DFT results

According to PET-MAD-S 1.6 (machine-learned potential), Y3Ru2In (space group P4/mmm) has an arithmetic mean of the Voigt and Reuss shear moduli of 45.92 GPa, a polycrystalline Young's modulus (Hill) of 116.9 GPa, a C11 of 182.8 GPa, a C12 of 35.56 GPa, a C13 of 57.40 GPa and a C33 of 114.2 GPa.
According to PET-OMAD-S (machine-learned potential), orthorhombic PtPdCdIn (space group Pmmm) has an arithmetic mean of the Voigt and Reuss shear moduli of 34.14 GPa, a polycrystalline Young's modulus (Hill) of 94.74 GPa, a Poisson's ratio (Voigt–Reuss–Hill average) of 0.388, a polycrystalline longitudinal elastic wave velocity vl of 3.781 km/s, an isotropic aggregate VS of 1.620 km/s and a Debye temperature from elastic wave velocities of 212.5 K.
At the MACE-MPA-0 (machine-learned potential) level, LaMnIrP2 (space group F222) shows an arithmetic mean of the Voigt and Reuss shear moduli of 45.23 GPa, a polycrystalline Young's modulus (Hill) of 115.1 GPa, a Poisson's ratio (Voigt–Reuss–Hill average) of 0.272, a polycrystalline longitudinal elastic wave velocity vl of 4.024 km/s, an isotropic aggregate VS of 2.252 km/s and a Debye temperature from elastic wave velocities of 292.1 K.
At the r²SCAN level, 3R-YCuO2 shows an arithmetic mean of the Voigt and Reuss shear moduli of 36.57 GPa, a polycrystalline Young's modulus (Hill) of 100.2 GPa, a C11 of 191.7 GPa, a C12 of 68.24 GPa and a C13 of 93.39 GPa.
At the GFN1-xTB (tight binding) level, cubic NbS2 (space group Pa-3) (remark: doubtful: this method may have relaxed the cell to another structure than the given one) shows an arithmetic mean of the Voigt and Reuss shear moduli of 18.21 GPa, a polycrystalline Young's modulus (Hill) of 50.50 GPa and a ΔE relative to R3m of 7.55 meV/atom.
According to PET-OMat-S (machine-learned potential), rhombohedral NaLaIn2I6 (space group R3) has an arithmetic mean of the Voigt and Reuss shear moduli of 3.10 GPa, a polycrystalline Young's modulus (Hill) of 8.49 GPa, a C11 of 15.46 GPa, a C12 of 11.17 GPa, a C13 of 8.28 GPa and a C33 of 13.20 GPa.
According to PET-OMat-S (machine-learned potential), RuAgCo2Al4 (space group I4/mmm) has an arithmetic mean of the Voigt and Reuss shear moduli of 80.74 GPa, a polycrystalline Young's modulus (Hill) of 207.1 GPa, a C11 of 264.5 GPa, a C12 of 88.23 GPa, a C13 of 130.9 GPa and a C33 of 202.7 GPa.
According to MACE-MPA-0 (machine-learned potential), orthorhombic BaCe2O4 (space group Cmcm) has an arithmetic mean of the Voigt and Reuss shear moduli of 40.22 GPa, a polycrystalline Young's modulus (Hill) of 104.9 GPa, a Poisson's ratio (Voigt–Reuss–Hill average) of 0.304, a polycrystalline longitudinal elastic wave velocity vl of 4.681 km/s, an isotropic aggregate VS of 2.484 km/s and a Debye temperature from elastic wave velocities of 318.2 K.
At the MACE-MPA-0 (machine-learned potential) level, monoclinic FeCo3Au3 (space group Cm) shows an arithmetic mean of the Voigt and Reuss shear moduli of 43.24 GPa, a polycrystalline Young's modulus (Hill) of 117.6 GPa, a Poisson's ratio (Voigt–Reuss–Hill average) of 0.360, a polycrystalline longitudinal elastic wave velocity vl of 3.821 km/s, an isotropic aggregate VS of 1.788 km/s and a Debye temperature from elastic wave velocities of 246.1 K.
At the PET-OMAD-S (machine-learned potential) level, orthorhombic HgCdZnSe3 (space group Imm2) shows an arithmetic mean of the Voigt and Reuss shear moduli of 18.25 GPa, a polycrystalline Young's modulus (Hill) of 49.23 GPa, a Poisson's ratio (Voigt–Reuss–Hill average) of 0.349, a polycrystalline longitudinal elastic wave velocity vl of 3.484 km/s, an isotropic aggregate VS of 1.679 km/s and a Debye temperature from elastic wave velocities of 188.9 K.
According to r2SCAN+rVV10, 2H-MoSSe has an arithmetic mean of the Voigt and Reuss shear moduli of 34.75 GPa, a polycrystalline Young's modulus (Hill) of 83.70 GPa, a C11 of 149.7 GPa, a C12 of -0.60 GPa, a C13 of 25.99 GPa and a C33 of 53.75 GPa.
At the PET-OMat-S (machine-learned potential) level, TiCoFe4 (space group F-43m) shows an arithmetic mean of the Voigt and Reuss shear moduli of 78.88 GPa, a polycrystalline Young's modulus (Hill) of 203.4 GPa, a C11 of 243.4 GPa, a C12 of 120.0 GPa, a C44 of 93.00 GPa and a Poisson's ratio (Voigt–Reuss–Hill average) of 0.290.
According to PET-MAD-S 1.6+D3(BJ) (machine-learned potential), orthorhombic AgC2N3 (space group Cmcm) has an arithmetic mean of the Voigt and Reuss shear moduli of 9.53 GPa, a polycrystalline Young's modulus (Hill) of 25.17 GPa, a Poisson's ratio (Voigt–Reuss–Hill average) of 0.321, a polycrystalline longitudinal elastic wave velocity vl of 3.192 km/s, an isotropic aggregate VS of 1.640 km/s and a Debye temperature from elastic wave velocities of 229.2 K.
At the PET-OMAD-S (machine-learned potential) level, scheelite-type BaWO4 (space group I41/a) (started as I41/a) shows an arithmetic mean of the Voigt and Reuss shear moduli of 24.54 GPa, a polycrystalline Young's modulus (Hill) of 64.86 GPa, a C11 of 94.17 GPa, a C12 of 56.52 GPa, a C13 of 41.81 GPa and a C33 of 81.22 GPa.
According to PET-OMat-S (machine-learned potential), orthorhombic MnPd5 (space group Amm2) has an arithmetic mean of the Voigt and Reuss shear moduli of 42.97 GPa, a polycrystalline Young's modulus (Hill) of 116.7 GPa, a Poisson's ratio (Voigt–Reuss–Hill average) of 0.358, a polycrystalline longitudinal elastic wave velocity vl of 4.269 km/s, an isotropic aggregate VS of 2.006 km/s and a Debye temperature from elastic wave velocities of 271.3 K.
At the SevenNet-l3i5 (machine-learned potential) level, orthorhombic NiAg5 (space group Cmmm) shows an arithmetic mean of the Voigt and Reuss shear moduli of 34.13 GPa, a polycrystalline Young's modulus (Hill) of 93.09 GPa, a Poisson's ratio (Voigt–Reuss–Hill average) of 0.364, a polycrystalline longitudinal elastic wave velocity vl of 4.039 km/s, an isotropic aggregate VS of 1.870 km/s and a Debye temperature from elastic wave velocities of 244.1 K.